DFT results

According to vdW-DF2, ScAl5N6 (R3, No. 146) has a calculated width of the largest electronic gap close to EF of 4.080 eV and a calculated HOMO-LUMO gap of 4.080 eV.
At the PET-MAD-S 1.6 (machine-learned potential) level, Hf3ZrNbC3N2 (Imm2, No. 44) shows a bulk modulus B of 227 GPa.